{"compound": "a-Al2O3/a-In3GaZn2O8 interface with a nearby oxygen vacancy", "system": "1.4 Å into the amorphous Al2O3 from interface 2, total charge +2, reaction: H in the O vacancy + H on a nearby anion → the vacancy + H2", "method": "r²SCAN + transition-state theory with a kT/h prefactor", "remark": "one path at one site in one model; the reactants have a lower arrangement; not checked against measurements", "log10 of the forward rate constant (s⁻¹) from the ZPE-corrected barrier at 125 °C": -0.9, "log10 of the forward rate constant (s⁻¹) from the ZPE-corrected barrier at 400 °C": 5.0}
{"compound": "hexagonal BaNi2Al9", "space_group": "P6/mmm, hexagonal", "system": "r2SCAN-optimized geometry", "method": "r²SCAN + Boltzmann transport with a constant mean free path", "remark": "this method missed its lab check; a component's sign depends on the scattering that is assumed; the bands' parts of the mean Hall coefficient nearly cancel, so unequal scattering could change even its sign", "ordinary Hall coefficient for B ∥ a and ωcτ ≪ 1 at 295 K (RH < 0 for electrons) [×10⁻¹⁰ m³/C]": -1.16, "normal Hall coefficient at 295 K in a weak magnetic field parallel to c (negative for n-type conduction) [×10⁻¹⁰ m³/C]": 2.77, "direction-averaged ordinary low-field Hall coefficient RH at 295 K (negative for electrons) [×10⁻¹⁰ m³/C]": 0.153}
{"compound": "C at the coherent Ir(111)/Ru(0001) interface", "system": "solute coverage 1 atom per 0.77 nm², 1:1 coincidence cell, 0° rotation, Ru strained 0.5% and 0.5%", "method": "r²SCAN", "remark": "not checked against measurements; an idealized interface, with no sites tried inside the Ru", "E_seg,min (from a bulk Ir interstitial site, negative if bound) [eV]": -0.50}
{"compound": "gaseous RhH(PF3)2", "system": "name: hydridobis(trifluorophosphine)rhodium", "method": "ωB97X-D3(BJ)", "Hirshfeld charge on Rh [e]": 0.06, "Hirshfeld charge on H [e]": -0.04, "Hirshfeld charge on each trifluorophosphine ligand [e]": -0.01}